Simulation summary

| Compound | System | Method | Remark | Minimum segregation energy over all sites, relative to the most stable bulk Ru site (negative if bound) [eV] |
|---|---|---|---|---|
| N at the (11-21)[1-100] symmetric tilt grain boundary in hcp Ru | 1.19 solute atoms per nm² | DFT (r2SCAN) | this method missed its lab check | -0.55 |